{"compound": "Cs2KNaOAt2", "space_group": "Immm", "method": "HSE06", "electron effective mass [m_0]": 0.31}